First-principles data

According to AM05, PbPdLa [P-6m2, no. 187] (remark: doubtful) has a mean density of states in a window of roughly ±0.2 eV centred on EF of 0.442 states/eV per atom and a Fermi velocity averaged over the Fermi surface of 4.776 10⁵ m/s.
According to PBEsol, NiAu3Mo [C2/c, no. 15] (on the lattice of MoPt3Ni) has a mean density of states in a window of roughly ±0.2 eV centred on EF of 0.923 states/eV per atom.
According to PBEsol, UPO [P4/nmm, no. 129] (remark: doubtful) has a mean density of states in a window of roughly ±0.2 eV centred on EF of 1.349 states/eV per atom, a spin polarization around the Fermi energy of 70.79 % and a maximum local spin moment of 1.577 μ_B.
According to PBEsol, PtVGe [P2_1/m, no. 11] has a mean density of states in a window of roughly ±0.2 eV centred on EF of 0.520 states/eV per atom, a Hill shear modulus of 78.24 GPa, an isotropic Young's modulus in the Voigt–Reuss–Hill (VRH) scheme of 208.3 GPa, a ν (Hill average) of 0.331, a longitudinal sound velocity vl (polycrystalline) of 5.004 km s⁻¹ and an isotropic aggregate VS of 2.513 km s⁻¹.
According to optPBE-vdW, Al5NiCoTa [Pmm2, no. 25] (on the lattice of TaNbNiAl5) has a mean density of states in a window of roughly ±0.2 eV centred on EF of 0.513 states/eV per atom.
At the TPSS level, La4O3 [I4/mmm, no. 139] (+0.5% biaxial strain in the (001) plane) shows a mean density of states in a window of roughly ±0.2 eV centred on EF of 0.696 states/eV per atom.
According to PBEsol, TiSiP [P4/nmm] (+0.5% uniaxial strain along [110]) has a mean density of states in a window of roughly ±0.2 eV centred on EF of 0.356 states/eV per atom, an E_strain of 0.356 meV per atom and a stress along the uniaxial loading direction (positive for tension) of 1.686 GPa.
At the PBEsol level, MoRu4Co3 [Cmm2] (at 4.5 GPa) shows a mean density of states in a window of roughly ±0.2 eV centred on EF of 1.144 states/eV per atom, a spin polarization around the Fermi energy of 3.67 % and a maximum local spin moment of 0.493 μ_B.
According to LDA, Pt3CuAl2 [P3m1] has a mean density of states in a window of roughly ±0.2 eV centred on EF of 0.433 states/eV per atom.
According to SOGGA, BiPtTlO6 [P312, no. 149] (-0.8% biaxial strain in the (10-10) plane) has a mean density of states in a window of roughly ±0.2 eV centred on EF of 0.175 states/eV per atom, an E_strain of 1.138 meV per atom and a mean biaxial stress (tension positive) of -1.461 GPa.
At the LDA level, GaNbHf2 [Cmcm, no. 63] shows a mean density of states in a window of roughly ±0.2 eV centred on EF of 0.835 states/eV per atom.
At the HSE06 level, CuAg [P4/mmm, no. 123] shows a mean density of states in a window of roughly ±0.2 eV centred on EF of 0.225 states/eV per atom.
According to MS2, NaCl-type HgO has a mean density of states in a window of roughly ±0.2 eV centred on EF of 0.390 states/eV per atom and a Fermi velocity averaged over the Fermi surface of 3.173 10⁵ m/s.
According to HSE06, Cu5Ni [Cmmm, no. 65] (at 10 GPa) has a mean density of states in a window of roughly ±0.2 eV centred on EF of 0.233 states/eV per atom.
At the TASK level, monoclinic NbTe2 (+0.75% uniaxial strain along [010]) shows a mean density of states in a window of roughly ±0.2 eV centred on EF of 0.390 states/eV per atom.
According to rMGGAC, AlPt4Fe3 [Pmmm, no. 47] has a mean density of states in a window of roughly ±0.2 eV centred on EF of 0.525 states/eV per atom, a spin polarization around the Fermi energy of -55.95 % and a maximum local spin moment of 3.297 μ_B.